First-principles data

HSE06 run on Pd9CuIn2 in P4/mmm, neutral Pd vacancy (site 1 of 4), 24-atom cell, from the pure elements (remark: doubtful: it includes the strain energy of another functional's geometry) finished: formation enthalpy = 1.09 eV
HSE06 run on AuCu5Zn2 in Pbam, neutral vacant zinc site, 32 atoms per supercell, pure elements as reference (remark: doubtful: it includes the strain energy of another functional's geometry) finished: formation enthalpy = 1.10 eV
HSE06 run on CuRh3Ti2 in P-3m1, neutral vacant rhodium site (next to 3 Cu, 6 Rh and 5 Ti), 36 atoms per supercell, pure elements as reference (remark: doubtful: it includes the strain energy of another functional's geometry) finished: formation enthalpy = 2.56 eV
r2SCAN run on PtSe6Ta2, neutral vacant tantalum site in a sheet, 27 atoms per supercell, pure elements as reference finished: formation enthalpy = 5.42 eV
PBEsol run on F6LiSrZn in P312, neutral vacant fluorine site, 27 atoms per supercell, pure elements as reference finished: formation enthalpy = 0.41 eV
PBEsol run on VMo3Ge5Si3 in Pm, neutral Si vacancy (next to 3 Ge, 4 Mo, 2 Si and 1 V), 24-atom cell, from the pure elements finished: formation enthalpy = 3.91 eV
OFR2 run on Ba4Zn4N in I4/mmm, neutral N vacancy, 36-atom cell, from the pure elements (remark: doubtful: it includes the strain energy of another functional's geometry) finished: formation enthalpy = 1.39 eV
PET-OMat-S (machine-learned potential) run on Ge3HfN8Si2 in R3m, neutral antisite hafnium on the germanium sublattice, 28 atoms per supercell, pure elements as reference finished: formation enthalpy = -3.08 eV
HSE06 run on AgPd6Pt in P4/mmm, neutral vacant palladium site (next to 2 Ag, 8 Pd and 2 Pt), 32 atoms per supercell, pure elements as reference (remark: doubtful: it includes the strain energy of another functional's geometry) finished: formation enthalpy = 1.06 eV
HSE06 run on RuRh3Al4 in Pmmm, neutral Ru vacancy, 32-atom cell, from the pure elements (remark: doubtful: it includes the strain energy of another functional's geometry) finished: formation enthalpy = 2.65 eV
SevenNet-0 (machine-learned potential) run on Au3HfNaTe4 in P-43m, neutral antisite hafnium on the sodium sublattice, 36 atoms per supercell, pure elements as reference finished: formation enthalpy = 1.74 eV
HSE06 run on C2InSnTi4 in P-6m2, neutral vacant titanium site (site 1 of 2), 32 atoms per supercell, pure elements as reference (remark: doubtful: it includes the strain energy of another functional's geometry) finished: formation enthalpy = 4.15 eV
LDA run on InAl3P4 in P-4m2, neutral In-on-Al antisite (site 2 of 4), 32-atom cell, from the pure elements (remark: doubtful: it includes the strain energy of another functional's geometry) finished: formation enthalpy = 0.76 eV
optB88-vdW run on In2Ga2PSb3 in Amm2, neutral P-on-Ga antisite (next to 4 Sb), 32-atom cell, from the pure elements (remark: doubtful: it includes the strain energy of another functional's geometry) finished: formation enthalpy = 1.42 eV
r2SCAN+SOC run on AgAuZr2 in P4mm, neutral antisite zirconium on the silver sublattice, 32 atoms per supercell, pure elements as reference (remark: doubtful: it includes the strain energy of another functional's geometry) finished: formation enthalpy = 1.16 eV
SG4 run on HfSSe3Zr in P2/m, neutral hafnium self-interstitial, 24 atoms per supercell, pure elements as reference (remark: doubtful: it includes the strain energy of another functional's geometry) finished: formation enthalpy = -1.92 eV
rev-vdW-DF2 run on Ca2Ni2Zn in Immm, neutral Ni vacancy, 40-atom cell, from the pure elements (remark: doubtful: it includes the strain energy of another functional's geometry) finished: formation enthalpy = 0.93 eV
r2SCAN run on AgSn2 in I4/mmm, neutral vacant tin site, in the silver-rich limit, using a cell of 27 atoms finished: formation enthalpy = 0.37 eV
PBEsol run on LaMg4Zn8 in C2/m, neutral vacant zinc site (site 2 of 4), 26 atoms per supercell, pure elements as reference finished: formation enthalpy = 1.10 eV
AM05 run on Pb2CdSnS4 in Pmm2, neutral Sn-on-Pb antisite (site 1 of 2), 32-atom cell, from the pure elements (remark: doubtful: it includes the strain energy of another functional's geometry) finished: formation enthalpy = 0.24 eV
PBEsol run on AlAuSc in P-62c, neutral vacant aluminum site, 36 atoms per supercell, pure elements as reference (remark: doubtful) finished: formation enthalpy = 2.20 eV
HSE06 run on Au2In3Sn in P-4m2, neutral antisite indium on the gold sublattice, 24 atoms per supercell, pure elements as reference (remark: doubtful: it includes the strain energy of another functional's geometry) finished: formation enthalpy = 1.13 eV
PBEsol run on BCuPd3Sr in P6/mmm, neutral vacant copper site, 36 atoms per supercell, pure elements as reference finished: formation enthalpy = 0.96 eV
r2SCAN run on La2PdSi3 in P6/mmm, neutral lanthanum self-interstitial, 24 atoms per supercell, pure elements as reference finished: formation enthalpy = 4.21 eV